Simulation summary

Q: What does rev-vdW-DF2 give for solid Ru(C9H5F3N3)2(CO)2 (C9H5F3N3 has SMILES FC(F)(F)c1cc(-c2ccccn2)[n-]n1) (molecular crystal, space group Pbca, Z = 8)?
A: The mean Ru-C bond length is 1.871 Å, the mean Ru-N bond length is 2.102 Å, the shortest intermolecular N-H contact is 2.38 Å, the shortest intermolecular F-H contact is 2.33 Å, the shortest intermolecular H-H contact is 2.10 Å and the shortest intermolecular Ru-C contact is 4.22 Å.